Computed values

a single W adatom on monolayer MoTe2 / r²SCAN+rVV10 (remark: the adatom is metastable, as it's lower once it enters or rearranges the surface) / distance to the nearest Te atom (at its lowest site): 2.70 Å / height above the clean surface's outermost atom (at its lowest site): 1.67 Å / Bader charge (at its lowest site): 0.29 e / magnitude of its Hirshfeld spin moment (at its lowest site): 4.08 μB